* Zn6AuNi in P4/mmm: r2SCAN meta-GGA Ni–Zn nearest-neighbor distance 2.60 Å, shortest Zn–Zn bond length 2.60 Å, Au–Zn nearest-neighbor distance 2.68 Å
* BiY8Sb3Te4 in R-3m: r²SCAN+rVV10 Y–Sb nearest-neighbor distance 3.04 Å, Y–Bi nearest-neighbor distance 3.08 Å, Y–Te nearest-neighbor distance 3.10 Å
* Tl3NaCs2Cl6 in C2/m: r²SCAN+rVV10 Na–Cl nearest-neighbor distance 2.84 Å, Tl–Cl nearest-neighbor distance 3.05 Å, Cs–Cl nearest-neighbor distance 3.36 Å
* In(SH)Se in Cmc21: r²SCAN+rVV10 H–S nearest-neighbor distance 1.36 Å, In–S nearest-neighbor distance 2.63 Å, In–Se nearest-neighbor distance 2.63 Å
* AuMgP in P3m1: r2SCAN meta-GGA Au–P nearest-neighbor distance 2.34 Å, Mg–P nearest-neighbor distance 2.57 Å
* C14H10N2O4PtS4 in P-1: r²SCAN+rVV10 N–H nearest-neighbor distance 1.04 Å, H–C nearest-neighbor distance 1.08 Å, C–O nearest-neighbor distance 1.22 Å, shortest C–C bond length 1.37 Å, C–S nearest-neighbor distance 1.71 Å, Pt–S nearest-neighbor distance 2.28 Å
* Zr6C3ON2 in C2/m: r2SCAN meta-GGA Zr–C nearest-neighbor distance 2.26 Å, Zr–N nearest-neighbor distance 2.32 Å, Zr–O nearest-neighbor distance 2.39 Å
* EuHf(AsO4)2 in C2: r2SCAN meta-GGA As–O nearest-neighbor distance 1.66 Å, Hf–O nearest-neighbor distance 2.03 Å, Eu–O nearest-neighbor distance 2.57 Å
* La4Cd2TlIn in R-3m: r2SCAN meta-GGA La–Cd nearest-neighbor distance 3.41 Å, La–In nearest-neighbor distance 3.42 Å, La–Tl nearest-neighbor distance 3.42 Å
* Mg14CaSi in Amm2: r2SCAN meta-GGA Mg–Si nearest-neighbor distance 2.93 Å, shortest Mg–Mg bond length 3.00 Å, Ca–Si nearest-neighbor distance 3.12 Å
* Ta2Ca2O7 in Cmcm: r2SCAN meta-GGA Ta–O nearest-neighbor distance 1.88 Å, Ca–O nearest-neighbor distance 2.40 Å
* ZnIrNb in P-62m: r2SCAN meta-GGA Ir–Zn nearest-neighbor distance 2.62 Å, Nb–Ir nearest-neighbor distance 2.72 Å
* IrMn2Mo in Imm2: r2SCAN meta-GGA shortest Mn–Mn bond length 2.65 Å, Mo–Mn nearest-neighbor distance 2.65 Å, Mn–Ir nearest-neighbor distance 2.66 Å
* Fe17Gd2N3 in R-3m: r2SCAN meta-GGA Fe–N nearest-neighbor distance 1.89 Å, shortest Fe–Fe bond length 2.41 Å, Gd–N nearest-neighbor distance 2.52 Å
* UPd2P2 in P-3m1: r2SCAN meta-GGA Pd–P nearest-neighbor distance 2.41 Å, U–P nearest-neighbor distance 2.82 Å
* SnAl2Au8 in C2/m: r2SCAN meta-GGA Au–Al nearest-neighbor distance 2.59 Å, Au–Sn nearest-neighbor distance 2.89 Å